Calculated properties

We ran PBE+D3(BJ) on Pt3Te2Se4 [C2/m] and found that its density of states within about 0.4 eV of the Fermi energy is 0.322 states/eV per atom.
When a S-on-Sb substitution (SSb) (site 3 of 6) in Ga7AsSb6 [#8] (1 in 18) is calculated with r2SCAN meta-GGA (remark: doubtful), the density of states within about 0.4 eV of the Fermi energy is 0.086 states/eV per atom.
When a neutral Ge-site vacancy (VGe) in Si3GeSn2 [#156] (24-atom cell) is calculated with r2SCAN meta-GGA (remark: doubtful), the density of states within about 0.4 eV of the Fermi energy is 0.230 states/eV per atom.
When a Sn-on-Hf substitution (SnHf) in Hf2CN [#166] (7.14% Sn) is calculated with DFT (PBE), the density of states within about 0.4 eV of the Fermi energy is 0.231 states/eV per atom.
When a Ge-on-As substitution (GeAs) in NaSn2As2 [#166] (1 in 14) is calculated with DFT-LDA, the density of states within about 0.4 eV of the Fermi energy is 0.304 states/eV per atom.
We ran r2SCAN meta-GGA on a B-on-Ni substitution (BNi) in Co3NiAl4 [#229] (1 in 4) and found that its density of states within about 0.4 eV of the Fermi energy is 0.346 states/eV per atom, its spin polarisation in the vicinity of the Fermi level is 18.44 %, its total magnetic moment per cell is 7.607 μ_B and its largest atomic spin magnetic moment is 0.750 μ_B.
We ran PBE+D3(BJ) on NbMoS4 [#187] and found that its density of states within about 0.4 eV of the Fermi energy is 0.364 states/eV per atom.
We ran GFN1-xTB (tight binding) on a neutral Si-site vacancy (VSi) (site 1 of 4) in Ge11Si4C [#6] (32-atom cell) and found that its density of states within about 0.4 eV of the Fermi energy is 0.297 states/eV per atom.